Computed values

CHCHC adsorbed on Pt(111)
functional: rev-vdW-DF2
net Bader charge on the adsorbate: -0.22 e
work function change on adsorption (one adsorbate per 1.29 nm²): -0.54 eV
highest harmonic wavenumber of the adsorbate: 3048 cm-1